m-ZrO2, Zr_{i} defect, total magnetization (μB): 0 for q = +2, 1 for q = +1 by HISS (remark: a lower electronic state was found; the host also self-traps holes; such values missed their lab check) -> vertical emission energy for radiative hole capture at charge state +1 3.90 eV, optical ionization energy (vertical) for hole detrapping from charge +2 5.45 eV
diamond cubic Si (space group Fd-3m), As on Si's site next to As on Si's site, net spin 0 μB at charge +2 and 1 μB at charge +1 by DFT-r2SCAN (remark: the pair isn't bound at some charges; such energies were too low in their lab check) -> Eem for electron capture at q = +2 (vertical, if radiative) 0.38 eV, vertical photoionization energy for electron emission from charge state +1 0.71 eV, vertical emission energy for radiative hole capture at charge state +1 0.07 eV, optical ionization energy (vertical) for hole detrapping from charge +2 0.39 eV
alpha-Al2O3 (space group R-3c, rhombohedral), Te_{O} defect, total magnetization (μB): 0 for q = +6, 1 for q = +5 by DD-r2SCAN (remark: it has rearranged away from the named sites; the same atoms are lower as another defect; an unsure charge correction; such values missed their lab check) -> Eem for electron capture at q = +6 (vertical, if radiative) 5.43 eV, vertical photoionization energy for electron emission from charge state +5 9.54 eV, vertical emission energy for radiative hole capture at charge state +5 0.61 eV, optical ionization energy (vertical) for hole detrapping from charge +6 4.72 eV
zinc-blende GaP (space group F-43m, cubic), Cl_{P} defect, total magnetization (μB): 1 for q = +1, 0 for q = 0 by DD-r2SCAN (remark: one charge is never the lowest (negative U); such values missed their lab check) -> Eem for electron capture at q = +1 (vertical, if radiative) 0.31 eV, optical ionization energy (vertical) for hole detrapping from charge +1 2.04 eV
wurtzite AlN, C_{Al} defect, total magnetization (μB): 1 for q = +2, 0 for q = +1 by DFT-r2SCAN (remark: one charge would lose its carrier to a band; such energies were too low in their lab check) -> Eem for electron capture at q = +2 (vertical, if radiative) 3.76 eV, optical ionization energy (vertical) for hole detrapping from charge +2 1.14 eV
beta-Ga2O3, (V_{O} + C_{O}) complex, first O site 3-coordinate by Ga, mean 1.91 Å, second O site 4-coordinate by Ga, mean 2.01 Å, spin-only moments 1 μB (charge +1) and 0 μB (charge 0), charge 0 in a higher-lying local minimum by HISS (remark: one charge is never the lowest (negative U); the host also self-traps holes; such values missed their lab check) -> vertical emission energy for radiative hole capture at charge state 0 3.22 eV
anatase (TiO2), Mn_{Ti} defect, total magnetization (μB): 4 for q = -1, 5 for q = -2 by HISS (remark: the host also self-traps holes; such values missed their lab check) -> vertical emission energy for radiative hole capture at charge state -2 2.12 eV
monoclinic HfO2, Fe_{i} defect, total magnetization (μB): 2 for q = 0, 1 for q = -1 by DFT-HSE06 (remark: the host also self-traps holes; such energies were too low in their lab check) -> vertical emission energy for radiative hole capture at charge state -1 4.33 eV
wurtzite GaN, (V_{N} + Mn_{Ga}) complex, total magnetization (μB): 3 for q = +2, 4 for q = +1 by DFT-HSE06 (remark: such energies were too low in their lab check) -> Eem for electron capture at q = +2 (vertical, if radiative) 1.82 eV, optical ionization energy (vertical) for hole detrapping from charge +2 1.39 eV
zinc-blende GaAs, (V_{Ga} + Te_{As}) complex, total magnetization (μB): 1 for q = -1, 0 for q = -2 by HISS (remark: such values missed their lab check) -> Eem for electron capture at q = -1 (vertical, if radiative) 0.64 eV, vertical photoionization energy for electron emission from charge state -2 1.25 eV, vertical emission energy for radiative hole capture at charge state -2 0.47 eV, optical ionization energy (vertical) for hole detrapping from charge -1 1.07 eV
InGaZnO4 (space group P2/m, monoclinic), (W_{In} + Sn_{Ga}) complex, cation-ordered structure, In site coordinated by 6 O, average distance 2.19 Å, total magnetic moment 1 μB for q = +3 and 2 μB for q = +2 by DD-r2SCAN (remark: the same atoms are lower as another defect; the pair isn't bound at some charges; such values missed their lab check) -> Eem for electron capture at q = +3 (vertical, if radiative) 0.29 eV, vertical photoionization energy for electron emission from charge state +2 2.36 eV, vertical emission energy for radiative hole capture at charge state +2 1.72 eV, optical ionization energy (vertical) for hole detrapping from charge +3 3.80 eV
diamond (C), (V_{C} + O_{C}) complex, total magnetization (μB): 3 for q = -1, 2 for q = -2 by DFT-HSE06 (remark: the spin is unsure; a lower electronic state was found; such energies were too low in their lab check) -> Eem for electron capture at q = -1 (vertical, if radiative) 0.15 eV, vertical photoionization energy for electron emission from charge state -2 0.68 eV, vertical emission energy for radiative hole capture at charge state -2 4.62 eV, optical ionization energy (vertical) for hole detrapping from charge -1 5.14 eV